| Formula | System | Theory | Remark | Result |
|---|---|---|---|---|
| amorphous In-Ga-O with In:Ga = 1:2 | In atom (bonded to 5 O and 1 H; to 6 O without the defect; 2.09 Å from the defect) at interstitial H (charge -1; as H on metal; nearest metals Ga at 1.8 Å, In at 2.1 Å, In at 2.4 Å, In at 3.3 Å and Ga at 3.5 Å) | LAK on r2SCAN geometries | such values missed their lab check, which had only other elements; a learned potential made the glass; usually not the lowest form at this charge; includes a lasting rearrangement of the glass | quadrupole coupling C_Q of ¹¹⁵In -229 MHz |
| amorphous In-Zn oxide (In:Zn = 5:1) | In atom (bonded to 5 O at 2.09 to 2.17 Å), defect-free, quenched sample 7 | HSE06 on r2SCAN geometries | such values missed their lab check, which had only other elements; a learned potential made the glass | quadrupole coupling C_Q of ¹¹⁵In 221 MHz |
| amorphous oxide with a metal composition of In:Ga:Zn = 1:4:1 | In atom (with a share of the trapped electrons; neighbours O at 2.19 and 2.22 Å; nearest metal Ga at 3.28 Å; 2.49 Å from the defect) at an O vacancy holding one H (charge -1; as H on metal; the missing O was bonded to 1 In and 2 Ga; nearest metals Ga at 1.8 Å, Ga at 2.0 Å, In at 2.5 Å, Zn at 3.3 Å and Ga at 3.4 Å) | DFT-r2SCAN | such values missed their lab check, which had only other elements; a learned potential made the glass; it may ionize in a larger cell; metals trap two of the electrons, and in HSE06 such forms are almost never as stable as charge +1 | quadrupole coupling C_Q of ¹¹⁵In 325 MHz; field-gradient asymmetry η 0.64 |
| amorphous oxide with a metal composition of In:Ga:Zn = 5:1:3 | In atom (bonded to 6 O at 2.05 to 2.51 Å), defect-free, melt-quenched sample 5 | HSE06 on r2SCAN geometries | such values missed their lab check, which had only other elements; a learned potential made the glass | quadrupole coupling C_Q of ¹¹⁵In 261 MHz |
| amorphous oxide with a metal composition of In:Ga:Zn = 5:1:6 | In atom (bonded to 4 O; to 5 O without the defect; 2.74 Å from the defect) at interstitial H (charge -1; as a hydroxyl; nearest metals Zn at 2.2 Å, Zn at 2.4 Å, In at 2.5 Å, Zn at 2.7 Å and In at 2.7 Å) | HSE06 on r2SCAN geometries | such values missed their lab check, which had only other elements; a learned potential made the glass; it may ionize in a larger cell; metals trap two of the electrons, and in HSE06 such forms are almost never as stable as charge +1 | quadrupole coupling C_Q of ¹¹⁵In 194 MHz |
| amorphous In-Ga-Zn oxide (In:Ga:Zn = 1:3:6) | In atom (bonded to 5 O at 2.06 to 2.18 Å), defect-free, quenched sample 8 | HSE06 on r2SCAN geometries | such values missed their lab check, which had only other elements; a learned potential made the glass | quadrupole coupling C_Q of ¹¹⁵In 318 MHz |
| amorphous In-Ga oxide (In:Ga = 2:1) | In atom (bonded to 6 O; to 5 O without the defect; 3.71 Å from the defect) at an O vacancy holding two H (charge 0; as two H on metals; the missing O was bonded to 2 In and 1 Ga; nearest metals Ga at 1.9 Å, In at 2.0 Å, In at 2.1 Å, In at 3.4 Å and In at 3.8 Å) | HSE06 on r2SCAN geometries | such values missed their lab check, which had only other elements; a learned potential made the glass; the structure isn't a minimum in HSE06; includes a lasting rearrangement of the glass | quadrupole coupling C_Q of ¹¹⁵In 393 MHz |
| amorphous In-Ga-Zn oxide (In:Ga:Zn = 4:1:1) | In atom (bonded to 6 O; 2.83 Å from the defect) at interstitial H (charge -1; as a hydroxyl; nearest metals Zn at 2.4 Å, In at 2.5 Å, Zn at 2.7 Å, In at 2.8 Å and In at 3.0 Å) | DFT-r2SCAN | such values missed their lab check, which had only other elements; a learned potential made the glass; it may ionize in a larger cell; metals trap two of the electrons, and in HSE06 such forms are almost never as stable as charge +1 | quadrupole coupling C_Q of ¹¹⁵In 193 MHz; field-gradient asymmetry η 0.59 |
| amorphous In-Ga-Zn oxide (In:Ga:Zn = 2:3:1) | In atom (with a share of the trapped electrons; neighbours O at 2.13, 2.15, 2.18 and 2.20 Å; nearest metal In at 2.77 Å; 2.04 Å from the defect) at an O vacancy with one H 2.6 Å away (charge -1; as H on metal; the missing O was bonded to 3 In; the metals nearest to the vacant site are In at 1.5 Å, In at 2.0 Å, In at 2.3 Å, Ga at 3.1 Å and Zn at 3.2 Å) | HSE06 on r2SCAN geometries | such values missed their lab check, which had only other elements; a learned potential made the glass; metals trap two of the electrons, and in HSE06 such forms are almost never as stable as charge +1 | quadrupole coupling C_Q of ¹¹⁵In 185 MHz; field-gradient asymmetry η 0.33 |
| amorphous In-Zn-O with In:Zn = 2:1 | In atom (bonded to 5 O; 3.88 Å from the defect) at an O vacancy (charge 0; the missing O was bonded to 4 In; nearest metals In at 1.7 Å, In at 2.4 Å, In at 2.5 Å, In at 2.8 Å and Zn at 3.7 Å) | LAK on r2SCAN geometries | such values missed their lab check, which had only other elements; a learned potential made the glass; includes a lasting rearrangement of the glass; the sign means little, as η is near 1 | quadrupole coupling C_Q of ¹¹⁵In 151 MHz |
| amorphous In-Ga-O with In:Ga = 3:1 | In atom (with a share of the trapped electrons; neighbours O at 2.06, 2.09, 2.11 and 2.25 Å; nearest metal In at 2.85 Å; 6.52 Å from the defect) at interstitial H (charge -1; as a hydroxyl; nearest metals In at 2.5 Å, In at 2.5 Å, In at 2.6 Å, In at 2.8 Å and In at 3.2 Å) | DFT-r2SCAN | such values missed their lab check, which had only other elements; a learned potential made the glass; metals trap two of the electrons, and in HSE06 such forms are almost never as stable as charge +1; includes a lasting rearrangement of the glass | quadrupole coupling C_Q of ¹¹⁵In -255 MHz; field-gradient asymmetry η 0.43 |
| amorphous oxide with a metal composition of In:Ga:Zn = 1:1:2 | In atom (bonded to 5 O and 1 H; to 5 O without the defect; 1.95 Å from the defect) at an O vacancy holding one H (charge -1; as H on metal; the missing O was bonded to 2 In and 2 Zn; nearest metals Zn at 1.7 Å, Zn at 2.0 Å, In at 2.1 Å, In at 2.1 Å and In at 3.1 Å) | HSE06 on r2SCAN geometries | such values missed their lab check, which had only other elements; a learned potential made the glass; it may ionize in a larger cell; metals trap two of the electrons, and in HSE06 such forms are almost never as stable as charge +1; the sign means little, as η is near 1 | quadrupole coupling C_Q of ¹¹⁵In -163 MHz |
| amorphous oxide with a metal composition of In:Ga:Zn = 10:1:1 | In atom (bonded to 6 O at 2.01 to 2.40 Å), defect-free, melt-quenched sample 7 | DFT-r2SCAN | such values missed their lab check, which had only other elements; a learned potential made the glass | quadrupole coupling C_Q of ¹¹⁵In 255 MHz; field-gradient asymmetry η 0.84 |
| amorphous oxide with a metal composition of In:Ga:Zn = 2:1:2 | In atom (bonded to 6 O; 2.57 Å from the defect) at interstitial H (charge -1; as a hydroxyl; nearest metals In at 2.6 Å, In at 2.6 Å, Zn at 2.8 Å, In at 2.9 Å and Zn at 3.1 Å) | HSE06 on r2SCAN geometries | such values missed their lab check, which had only other elements; a learned potential made the glass; it may ionize in a larger cell; metals trap two of the electrons, and in HSE06 such forms are almost never as stable as charge +1 | quadrupole coupling C_Q of ¹¹⁵In -202 MHz |
| amorphous InGaZnO4 (cooled at 3 K/ps) | In atom (with a share of the trapped electrons; neighbours O at 2.05, 2.20 and 2.29 Å; H at 1.79 Å; nearest metal In at 2.85 Å; 1.79 Å from the defect) at an O vacancy with one H 2.9 Å away (charge -1; as H on metal; the missing O was bonded to 3 In; the metals nearest to the vacant site are In at 1.9 Å, In at 1.9 Å, In at 2.0 Å, Zn at 2.9 Å and Ga at 3.5 Å) | HSE06 on r2SCAN geometries | such values missed their lab check, which had only other elements; a learned potential made the glass; metals trap two of the electrons, and in HSE06 such forms are almost never as stable as charge +1; includes a lasting rearrangement of the glass | quadrupole coupling C_Q of ¹¹⁵In 220 MHz; field-gradient asymmetry η 0.68 |
| amorphous oxide with a metal composition of In:Ga:Zn = 2:1:3 | In atom (bonded to 5 O; to 6 O without the defect; 2.42 Å from the defect) at an O vacancy (charge 0; the missing O was bonded to 3 In and 1 Zn; nearest metals In at 1.9 Å, Zn at 2.3 Å, In at 2.4 Å, In at 2.5 Å and Zn at 2.8 Å) | DFT-r2SCAN | such values missed their lab check, which had only other elements; a learned potential made the glass; it may ionize in a larger cell | quadrupole coupling C_Q of ¹¹⁵In 173 MHz; field-gradient asymmetry η 0.62 |
| amorphous In2O3 (a-In2O3) | In atom (with a share of the trapped electrons; neighbours O at 2.14, 2.17, 2.24 and 2.24 Å; nearest metal In at 3.09 Å; 1.69 Å from the defect) at an O vacancy (charge 0; the missing O was bonded to 4 In; nearest metals In at 1.7 Å, In at 2.0 Å, In at 2.3 Å, In at 2.7 Å and In at 3.4 Å) | HSE06 on r2SCAN geometries | such values missed their lab check, which had only other elements; a learned potential made the glass | quadrupole coupling C_Q of ¹¹⁵In 151 MHz; field-gradient asymmetry η 0.47 |
| amorphous In-Ga-Zn oxide (In:Ga:Zn = 2:1:1) | In atom (bonded to 6 O; 3.80 Å from the defect) at an O vacancy with one H 2.3 Å away (charge -1; as H on metal; the missing O was bonded to 1 In and 2 Ga; the metals nearest to the vacant site are Ga at 1.7 Å, In at 1.7 Å, Ga at 2.2 Å, Zn at 3.2 Å and In at 3.2 Å) | LAK on r2SCAN geometries | such values missed their lab check, which had only other elements; a learned potential made the glass; it may ionize in a larger cell; metals trap two of the electrons, and in HSE06 such forms are almost never as stable as charge +1 | quadrupole coupling C_Q of ¹¹⁵In -101 MHz |
| amorphous In-Zn oxide (In:Zn = 1:3) | In atom (bonded to 5 O; 3.37 Å from the defect) at an O vacancy holding two H (charge 0; as two H on metals; the missing O was bonded to 4 Zn; nearest metals Zn at 1.7 Å, Zn at 2.0 Å, Zn at 2.5 Å, Zn at 3.1 Å and Zn at 3.4 Å) | HSE06 on r2SCAN geometries | such values missed their lab check, which had only other elements; a learned potential made the glass; includes a lasting rearrangement of the glass | quadrupole coupling C_Q of ¹¹⁵In -256 MHz |
| amorphous In-Zn-O with In:Zn = 1:2 | In atom (bonded to 5 O; to 4 O without the defect; 3.46 Å from the defect) at interstitial H (charge +1; as a hydroxyl; nearest metals Zn at 2.3 Å, Zn at 2.4 Å, Zn at 2.5 Å, In at 2.6 Å and Zn at 2.7 Å) | HSE06 on r2SCAN geometries | such values missed their lab check, which had only other elements; a learned potential made the glass; includes a lasting rearrangement of the glass | quadrupole coupling C_Q of ¹¹⁵In -318 MHz |
| amorphous In-Ga oxide (In:Ga = 1:1) | In atom (bonded to 6 O at 2.08 to 2.49 Å), defect-free, quenched sample 6 | DFT-r2SCAN | such values missed their lab check, which had only other elements; a learned potential made the glass | quadrupole coupling C_Q of ¹¹⁵In -214 MHz; field-gradient asymmetry η 0.40 |
| amorphous In-Ga-Zn oxide (In:Ga:Zn = 3:1:1) | In atom (bonded to 6 O at 2.09 to 2.58 Å), defect-free, quenched sample 8 | HSE06 on r2SCAN geometries | such values missed their lab check, which had only other elements; a learned potential made the glass | quadrupole coupling C_Q of ¹¹⁵In 169 MHz |
| amorphous oxide with a metal composition of In:Ga:Zn = 3:2:1 | In atom (bonded to 6 O; 3.66 Å from the defect) at interstitial H (charge +1; as a hydroxyl; nearest metals Ga at 2.4 Å, In at 2.6 Å, Ga at 2.7 Å, Ga at 2.7 Å and In at 3.2 Å) | DFT-r2SCAN | such values missed their lab check, which had only other elements; a learned potential made the glass | quadrupole coupling C_Q of ¹¹⁵In -166 MHz; field-gradient asymmetry η 0.70 |